When Pd<sub>8</sub>AuZn<sub>2</sub> (C2/m) is calculated with r2SCAN meta-GGA, the mean Bader basin volume V<sub>Bader</sub> of Pd is 15.5 Å^3, the mean Bader basin volume V<sub>Bader</sub> of Au is 17.4 Å^3 and the mean Bader basin volume V<sub>Bader</sub> of Zn is 11.0 Å^3. When YPt<sub>3</sub>B (P2<sub>1</sub>/m) is calculated with r2SCAN meta-GGA, the mean Bader basin volume V<sub>Bader</sub> of Y is 13.3 Å^3, the mean Bader basin volume V<sub>Bader</sub> of Pt is 19.7 Å^3 and the mean Bader basin volume V<sub>Bader</sub> of B is 6.4 Å^3. When Ta<sub>3</sub>Mo(PO<sub>4</sub>)<sub>6</sub> (R3) is calculated with r2SCAN+U, the mean Bader basin volume V<sub>Bader</sub> of Ta is 8.9 Å^3, the mean Bader basin volume V<sub>Bader</sub> of Mo is 12.5 Å^3, the mean Bader basin volume V<sub>Bader</sub> of P is 2.8 Å^3 and the mean Bader basin volume V<sub>Bader</sub> of O is 16.4 Å^3. We ran r2SCAN meta-GGA on NbMn<sub>4</sub>Ir (F-43m) and found that its mean Bader basin volume V<sub>Bader</sub> of Nb is 14.3 Å^3, its mean Bader basin volume V<sub>Bader</sub> of Mn is 11.7 Å^3 and its mean Bader basin volume V<sub>Bader</sub> of Ir is 21.5 Å^3. When KSr<sub>2</sub>YI<sub>8</sub> (P2/m) is calculated with r2SCAN+rVV10, the mean Bader basin volume V<sub>Bader</sub> of K is 22.1 Å^3, the mean Bader basin volume V<sub>Bader</sub> of Sr is 20.9 Å^3, the mean Bader basin volume V<sub>Bader</sub> of Y is 16.1 Å^3 and the mean Bader basin volume V<sub>Bader</sub> of I is 56.1 Å^3. When NiPtGa<sub>4</sub> (P4/mmm) is calculated with r2SCAN meta-GGA, the mean Bader basin volume V<sub>Bader</sub> of Ni is 14.7 Å^3, the mean Bader basin volume V<sub>Bader</sub> of Pt is 23.5 Å^3 and the mean Bader basin volume V<sub>Bader</sub> of Ga is 14.6 Å^3. When Zr<sub>4</sub>In<sub>3</sub> (P6/mmm) is calculated with r2SCAN meta-GGA, the mean Bader basin volume V<sub>Bader</sub> of Zr is 20.3 Å^3 and the mean Bader basin volume V<sub>Bader</sub> of In is 24.6 Å^3. We ran r2SCAN meta-GGA on quasi-skutterudite Sr<sub>3</sub>Ir<sub>4</sub>Sn<sub>13</sub> and found that its mean Bader basin volume V<sub>Bader</sub> of Sr is 18.4 Å^3, its mean Bader basin volume V<sub>Bader</sub> of Ir is 24.8 Å^3 and its mean Bader basin volume V<sub>Bader</sub> of Sn is 25.1 Å^3. When TaMnB (P-62m) is calculated with r2SCAN meta-GGA, the mean Bader basin volume V<sub>Bader</sub> of Ta is 12.0 Å^3, the mean Bader basin volume V<sub>Bader</sub> of Mn is 10.7 Å^3 and the mean Bader basin volume V<sub>Bader</sub> of B is 10.2 Å^3. When Ca3PuN4 (C2/m) is calculated with r2SCAN meta-GGA, the mean Bader basin volume V<sub>Bader</sub> of Ca is 12.1 Å^3, the mean Bader basin volume V<sub>Bader</sub> of Pu is 16.0 Å^3 and the mean Bader basin volume V<sub>Bader</sub> of N is 16.1 Å^3. When C32H28N6NiO4 (P-1) is calculated with r2SCAN+rVV10, the mean Bader basin volume V<sub>Bader</sub> of N is 11.9 Å^3, the mean Bader basin volume V<sub>Bader</sub> of H is 6.4 Å^3, the mean Bader basin volume V<sub>Bader</sub> of Ni is 10.0 Å^3, the mean Bader basin volume V<sub>Bader</sub> of C is 10.7 Å^3 and the mean Bader basin volume V<sub>Bader</sub> of O is 14.8 Å^3. When SrMnF<sub>4</sub> (I4<sub>1</sub>/a) is calculated with r2SCAN+U, the mean Bader basin volume V<sub>Bader</sub> of Sr is 15.9 Å^3, the mean Bader basin volume V<sub>Bader</sub> of Mn is 11.2 Å^3 and the mean Bader basin volume V<sub>Bader</sub> of F is 15.2 Å^3. When C16H22ORu (P-1) is calculated with r2SCAN+rVV10, the mean Bader basin volume V<sub>Bader</sub> of Ru is 13.2 Å^3, the mean Bader basin volume V<sub>Bader</sub> of H is 6.6 Å^3, the mean Bader basin volume V<sub>Bader</sub> of C is 8.8 Å^3 and the mean Bader basin volume V<sub>Bader</sub> of O is 19.0 Å^3. When WPt<sub>3</sub> (I4/mmm) is calculated with r2SCAN meta-GGA, the mean Bader basin volume V<sub>Bader</sub> of W is 12.8 Å^3 and the mean Bader basin volume V<sub>Bader</sub> of Pt is 16.0 Å^3. We ran r2SCAN meta-GGA on AgPaS<sub>3</sub> (Pmc2<sub>1</sub>) and found that its mean Bader basin volume V<sub>Bader</sub> of Ag is 20.6 Å^3, its mean Bader basin volume V<sub>Bader</sub> of Pa is 18.6 Å^3 and its mean Bader basin volume V<sub>Bader</sub> of S is 23.5 Å^3. When ScHfCu2Ge2 (P3m1) is calculated with r2SCAN meta-GGA, the mean Bader basin volume V<sub>Bader</sub> of Sc is 11.0 Å^3, the mean Bader basin volume V<sub>Bader</sub> of Hf is 14.6 Å^3, the mean Bader basin volume V<sub>Bader</sub> of Cu is 14.8 Å^3 and the mean Bader basin volume V<sub>Bader</sub> of Ge is 20.6 Å^3.